DFT results

Measurements on Ti (P63/mmc) find a shear modulus of 44.8 GPa (polycrystal, annealed). Measurements on Ti (hcp) find a Young's modulus of 116 GPa (average). Within r²SCAN, Ti (Fm-3m) is found to have an average DOS within approximately ±0.2 eV of the Fermi level of 1.557 states/eV per atom, an avg. Fermi velocity v$_{F}$ of 3.505 10⁵ m/s, a VRH shear modulus G of 39.94 GPa, a Young's modulus E in the Hill approximation of 107.1 GPa, an elastic stiffness constant C$_{11}$ of 136.9 GPa and an elastic stiffness constant C$_{12}$ of 99.16 GPa. Within GGA-PBE, Cd$_{2}$SSe (R$\bar{3}$m) (same cell size and shape as Hg$_{2}$SSe) (remark: doubtful) is found to have an average DOS within approximately ±0.2 eV of the Fermi level of 0.114 states/eV per atom. LiLaCdP$_{2}$ (lithium lanthanum cadmium phosphide) (Pmmm) (P = 5 GPa) was studied in r²SCAN, where its average DOS within approximately ±0.2 eV of the Fermi level equals 0.185 states/eV per atom. In the lab, unstrained MnAlGe (Cu2Sb type, P4/nmm) shows an ordered moment of 1.7 μB (for Mn, M(I) site). Cu2Sb-type manganese aluminum germanide (ε_[001] = -3%, uniaxial) was studied in GGA-PBEsol, where its average DOS within approximately ±0.2 eV of the Fermi level equals 0.607 states/eV per atom, its spin polarization P close to the Fermi level equals -63.54 %, its maximum site-projected spin moment equals 1.656 Bohr magnetons, its strain-induced change in total energy equals 9.828 meV atom⁻¹ and its uniaxial stress σ (positive in tension) equals -7.166 GPa. Within WC, CaCuOTe (Cmcm) is found to have an average DOS within approximately ±0.2 eV of the Fermi level of 0.240 states/eV per atom. HfTiIr2Si4 (Pm) (+1% biaxial strain in the (001) plane) was studied in GGA-PBEsol, where its average DOS within approximately ±0.2 eV of the Fermi level equals 0.551 states/eV per atom, its strain-induced change in total energy equals 2.260 meV atom⁻¹ and its mean in-plane stress (negative in compression) equals 2.495 GPa. ZrSnTe (zirconium tin telluride) (P4/nmm) was studied in GGA-PBE (remark: doubtful), where its average DOS within approximately ±0.2 eV of the Fermi level equals 0.218 states/eV per atom. Within GGA-PBEsol, LaNiSi (lanthanum nickel silicide) (I4$_{1}$md) is found to have an average DOS within approximately ±0.2 eV of the Fermi level of 0.758 states/eV per atom. CuGaOSe (R3m) (P = 6 GPa) was studied in r²SCAN, where its average DOS within approximately ±0.2 eV of the Fermi level equals 0.344 states/eV per atom and its avg. Fermi velocity v$_{F}$ equals 3.202 10⁵ m/s. Within RPBE, NbP (niobium phosphide) (P6$_{3}$/mmc) (initial structure: wurtzite) (remark: doubtful) is found to have an average DOS within approximately ±0.2 eV of the Fermi level of 0.534 states/eV per atom and an avg. Fermi velocity v$_{F}$ of 4.142 10⁵ m/s. Mo$_{3}$Fe$_{3}$AlGe (molybdenum iron aluminum germanide) (Pm) (biaxially strained by +0.8% in the (010) plane) was studied in SCAN, where its average DOS within approximately ±0.2 eV of the Fermi level equals 0.527 states/eV per atom, its spin polarization P close to the Fermi level equals -8.84 % and its maximum site-projected spin moment equals 2.578 Bohr magnetons. Within GGA-PBEsol, Ti$_{3}$Pd$_{3}$GeSi$_{2}$ (P$\bar{6}$2m) (biaxially strained by -2.4% in the (0001) plane) is found to have an average DOS within approximately ±0.2 eV of the Fermi level of 0.579 states/eV per atom and a mean in-plane stress (negative in compression) of -6.622 GPa. Within optB88-vdW, VWGe$_{2}$Si$_{2}$ (P4/mmm) (biaxially strained by +2% in the (001) plane) is found to have an average DOS within approximately ±0.2 eV of the Fermi level of 0.377 states/eV per atom, a strain-induced change in total energy of 11.88 meV atom⁻¹ and a mean in-plane stress (negative in compression) of 6.303 GPa. Au4In3Sn (Pmm2) was studied in r2SCAN+rVV10, where its average DOS within approximately ±0.2 eV of the Fermi level equals 0.290 states/eV per atom. Mg$_{2}$SnCdS$_{4}$ (magnesium tin cadmium sulfide) (P4/mmm) was studied in AM05, where its average DOS within approximately ±0.2 eV of the Fermi level equals 0.079 states/eV per atom. Within LDA, Ti$_{5}$AlI$_{2}$ (titanium aluminum iodide) (I4/mmm) (ε_[001] = -3%, uniaxial) (remark: doubtful: the average over energy may be far from the value at the Fermi level itself, and can even change the other way) is found to have an average DOS within approximately ±0.2 eV of the Fermi level of 1.039 states/eV per atom. Within GGA-PBE, NbS$_{2}$ (niobium disulfide) (P4$_{2}$/mnm) is found to have an average DOS within approximately ±0.2 eV of the Fermi level of 0.525 states/eV per atom. Within GGA-PBEsol, the Ta-W-Ru-Co compound TaWRu$_{3}$Co$_{3}$ (P4mm) (biaxially strained by +0.75% in the (001) plane) is found to have an average DOS within approximately ±0.2 eV of the Fermi level of 0.903 states/eV per atom, a strain-induced change in total energy of 1.713 meV atom⁻¹ and a mean in-plane stress (negative in compression) of 2.922 GPa. Within GGA-PBE, FeCo$_{2}$NiB$_{2}$ (iron cobalt nickel boride) (Cm) is found to have an average DOS within approximately ±0.2 eV of the Fermi level of 1.037 states/eV per atom, a spin polarization P close to the Fermi level of -45.99 % and a maximum site-projected spin moment of 1.910 Bohr magnetons. CuGaO2 (P3m1) was studied in GGA-PBE, where its average DOS within approximately ±0.2 eV of the Fermi level equals 0.414 states/eV per atom, its avg. Fermi velocity v$_{F}$ equals 1.437 10⁵ m/s, its spin polarization P close to the Fermi level equals -26.48 % and its maximum site-projected spin moment equals 0.143 Bohr magnetons. PtCoB$_{2}$ (platinum cobalt boride) (I$\bar{4}$m2) (biaxially strained by +1.5% in the (001) plane) was studied in RPBE, where its average DOS within approximately ±0.2 eV of the Fermi level equals 0.278 states/eV per atom, its strain-induced change in total energy equals 3.500 meV atom⁻¹ and its mean in-plane stress (negative in compression) equals 4.242 GPa. NbTi$_{3}$C$_{4}$ (niobium titanium carbide) (Pmmm) (biaxially strained by -1.2% in the (001) plane) was studied in GGA-PBEsol (remark: doubtful: the k-mesh, or the interpolation on it, may be too coarse), where its average DOS within approximately ±0.2 eV of the Fermi level equals 0.242 states/eV per atom. Within AM05, WMo (R3) (-1.2% biaxial strain in the (10-10) plane) is found to have an average DOS within approximately ±0.2 eV of the Fermi level of 0.498 states/eV per atom. Pd$_{2}$GeSi (P2$_{1}$) (same cell size and shape as Ni$_{2}$GeSi) was studied in GGA-PBEsol, where its average DOS within approximately ±0.2 eV of the Fermi level equals 0.258 states/eV per atom.